Simulation summary

According to PBEsol, a neutral Sr vacancy in SrNbO3 (R-3c) (40-atom cell) (remark: doubtful) has a DOS within ~0.4 eV of E_F of 0.235 states/eV per atom. At the HSE06 level, the (100) surface plane of tetragonal La₄Y₄Sc (I4/mmm) (10.6 Å film) shows a DOS within ~0.2 eV of E_F of 1.349 states/eV per atom. At the LDA level, the (100) surface of Ni4Zn3Ge (I4/mmm) (7.7 Å film) (remark: doubtful: it includes the strain energy of another functional's geometry) shows a γ_surf of 2.2 J m⁻². At the HSE06 level, the (112̄0) surface plane of rhombohedral Hf₂WTiC₄ (R3m) (6.3 Å film) shows an E_vac − E_F of 3.5 eV. According to r2SCAN, sulfur at the tellurium position (S_Te) in rhombohedral Cd₂Hg₂Se₃Te (R3m) (1 in 4) has a lattice constant a of 4.409 angstrom, a lattice parameter c of 43.03 angstrom, a doped-site bond distance d_avg, averaged over the 4 nearest neighbours of 2.578 angstrom and a relative change in mean atomic volume of -2.001 %. At the MACE-MPA-0 (machine-learned potential) level, hexagonal BeZn₂STe₂ (P6₃mc) shows a modulus of rigidity (Hill average) of 20.55 GPa, a modulus of elasticity (Hill average) of 54.03 GPa, an elastic stiffness constant C11 of 76.61 GPa, an elastic stiffness constant C12 of 37.47 GPa, an elastic stiffness constant C13 of 26.96 GPa and an elastic stiffness constant C33 of 102.9 GPa. At the AM05 level, a neutral missing silver atom (V_Ag) in tetragonal AgCu₂I₄ (I4̄) (35-atom cell) shows a DOS within ~0.4 eV of E_F of 0.876 states/eV per atom. At the HSE06 level, a neutral nitrogen-on-phosphorus antisite (N_P) (site 1 of 2) in orthorhombic In₂Al₂NP₃ (Pmm2) (32-atom cell) shows a calculated width of the largest electronic gap close to E_F of 0.700 eV and a calculated E_LUMO − E_HOMO of 0.700 eV.